First-principles data

## amorphous InGaZnO4 of low density (4.75 g/cm³), O atom (bonded to 3 In; 3.41 Å from the defect) at an O vacancy (charge +2; the missing O was bonded to 1 In, 1 Ga and 1 Zn; nearest metals Ga at 2.1 Å, In at 2.5 Å, Zn at 2.5 Å, In at 3.3 Å and Ga at 3.4 Å)
HSE06 on r2SCAN geometries results
remark: such values missed their lab check; a learned potential made the glass
C_Q (e²qQ/h) of ¹⁷O: -4.57 MHz